[HSE06] Sr2PbGe2 [Cmmm], neutral Ge-on-Pb antisite, 30-atom cell, from the pure elements (remark: doubtful: it includes the strain energy of another functional's geometry): formation energy E_f = 0.63 eV
[r2SCAN+D4] trigonal ordered Cd₀.₂₅Zn₀.₇₅S₀.₇₅Se₀.₂₅ [No. 156], neutral Zn-on-Cd antisite defect (Zn_Cd) (next to 1 S and 3 Se), vs. pure elements, 48 atoms/cell: formation energy E_f = -0.52 eV